First-principles data

r2SCAN+rVV10 run on orthorhombic Be2SnGeP4 in P2221, no. 17 finished: computed minimum direct band gap = 1.08 eV
r2SCAN+U+rVV10 run on monoclinic Cu2V4O11 in C2/m, no. 12 finished: computed minimum direct band gap = 0.68 eV
HSE run on cubic Ag2ZnCl4 in Fd-3m, no. 227 finished: computed minimum direct band gap = 3.48 eV
HSE06+D3 run on trigonal CsYZn2Te4 in P-3m1, no. 164 finished: computed minimum direct band gap = 1.81 eV, computed band gap in the presence of spin-orbit coupling = 1.26 eV, mass density = 5.55 g/cc, formation energy with respect to competing phases = 71 meV atom⁻¹
r²SCAN run on InGa7O11F2 in C2/m finished: computed minimum direct band gap = 2.89 eV, computed band gap in the presence of spin-orbit coupling = 2.85 eV
HSE run on orthorhombic LaBO3 in Pnma, no. 62 finished: computed minimum direct band gap = 6.70 eV, computed band gap in the presence of spin-orbit coupling = 6.67 eV, mass density = 5.31 g/cc, formation energy with respect to competing phases = -62 meV atom⁻¹ [lab value: LaBO3 (high-temperature monoclinic, P21/m): density 5.06 g/cm³ (directly measured density)]
HSE run on trigonal LuCuI4 in P-3, no. 147 finished: computed minimum direct band gap = 3.17 eV, mass density = 4.99 g/cc, formation energy with respect to competing phases = 5 meV atom⁻¹
HSE run on beta-SnWO4 finished: computed minimum direct band gap = 4.75 eV [lab value: band gap 2.6 eV (β, cubic)]
GGA-PBEsol run on karrooite (MgTi2O5) finished: computed minimum direct band gap = 2.87 eV [lab value: band gap 3.6 eV (298 K)]
HSE run on monoclinic Pr6Dy9H4O15F11 in Cm, no. 8 (remark: 4f levels left out) finished: computed minimum direct band gap = 5.05 eV, computed band gap in the presence of spin-orbit coupling = 4.98 eV
r²SCAN run on tetragonal RbKNb2O6 in P4mm, no. 99 finished: computed minimum direct band gap = 2.01 eV, computed band gap in the presence of spin-orbit coupling = 1.98 eV
HSE run on RbPb2I5 in I4/mcm finished: computed minimum direct band gap = 2.71 eV, computed band gap in the presence of spin-orbit coupling = 2.14 eV
HSE run on triclinic HAsO3 in P1, no. 1 finished: computed minimum direct band gap = 4.83 eV
HSE run on chalcopyrite In0.5Ga0.5Sb finished: computed minimum direct band gap = 0.47 eV, computed band gap in the presence of spin-orbit coupling = 0.22 eV [lab value: In0.5Ga0.5Sb (alloy, F-43m): band gap 0.43 eV]
HSE run on monoclinic Cd3Se2S in Cc, no. 9 finished: computed minimum direct band gap = 1.69 eV
HSE run on monoclinic CaHfGeO5 in C2/c, no. 15 finished: computed minimum direct band gap = 5.62 eV
HSE run on orthorhombic Mg2CoN2 in Cmme, no. 67 finished: computed minimum direct band gap = 1.96 eV
HSE run on tetragonal AgInSiSe4 in I-4, no. 82 finished: computed minimum direct band gap = 2.46 eV
HSE run on tetragonal K8Tl3MgNbO3F12 in I4mm, no. 107 finished: computed minimum direct band gap = 3.98 eV
r2SCAN+U run on monoclinic Li2PbW3O12 in C2/c, no. 15 finished: computed minimum direct band gap = 2.75 eV
r²SCAN run on tetragonal BeSi3As2 in P-4m2, no. 115 finished: computed minimum direct band gap = 0.93 eV
HSE06+D3 run on Cs4Li3MgBiTe3 in C2/m finished: computed minimum direct band gap = 2.13 eV, computed band gap in the presence of spin-orbit coupling = 1.64 eV, mass density = 4.90 g/cc, formation energy with respect to competing phases = 22 meV atom⁻¹
HSE run on ZrGeO4 in I41/amd finished: computed minimum direct band gap = 6.31 eV
r²SCAN run on hexagonal K3Bi7O9Se3 in P63, no. 173 finished: computed minimum direct band gap = 2.11 eV